DFT results

ZnMg8Se9 (#156)
functional: r2SCAN+rVV10
net spin moment: 0.00 μB per atom

TaTi5AlMnO16 (#3)
functional: r2SCAN+U
remark: the magnetic order is undecided
net spin moment: 0.12 μB per atom

MoTe (#176)
functional: DFT-LDA
net spin moment: 0.00 μB per atom

In2Hg7Se8S2 (#81)
functional: r2SCAN+rVV10
net spin moment: 0.00 μB per atom

PbBaTeSe (#99)
functional: r2SCAN+rVV10
net spin moment: 0.00 μB per atom

Al7LiO2N6 (#10)
functional: r2SCAN meta-GGA
net spin moment: 0.00 μB per atom

CrMn3Co4S8 (#81)
functional: r2SCAN meta-GGA
net spin moment: 0.44 μB per atom

NbZrSrBaO6 (#147)
functional: r2SCAN meta-GGA
net spin moment: 0.00 μB per atom

Ti2CuAg (P4/nmm)
functional: r2SCAN meta-GGA
net spin moment: 0.00 μB per atom

Co3Sn7 (Im-3m)
functional: r2SCAN meta-GGA
net spin moment: 0.00 μB per atom

CdGe2I2Br4 (#164)
functional: r2SCAN+D4
net spin moment: 0.00 μB per atom

Al2TaMg (#123)
functional: r2SCAN meta-GGA
net spin moment: 0.00 μB per atom

CaSn4Te5 (C2/m)
functional: r2SCAN meta-GGA
net spin moment: 0.00 μB per atom

SrSbO3 (#14)
functional: HSE06 hybrid DFT
net spin moment: 0.00 μB per atom

ZnO (#217)
functional: HSE06 hybrid DFT
net spin moment: 0.00 μB per atom
lab value: ZnO (P63mc): saturation moment per atom = 0.0045 μB (298 K, defect-induced, 480 nm sputtered oxygen-tuned film; thicker films diamagnetic, SQUID magnetometry)

Ga4MgGeP6 (#21)
functional: r2SCAN meta-GGA
net spin moment: 0.00 μB per atom